When Cl_{I} in orthorhombic RbH2SeI [Pmma, #51] (25% Cl doping) is calculated with r²SCAN (remark: doubtful), the lattice parameter along the a axis is 9.895 Å, the c lattice constant is 6.300 Å, the average distance from the dopant site to its 2 nearest neighbors is 2.577 Å and the change in average atomic volume is -6.284 %.